Calculated properties

DFT (r2SCAN) gives rhombohedral Co$_2$SnTi$_2$ [No. 166] a DOS at the Fermi level (SOC included) of 0.61 per eV per atom.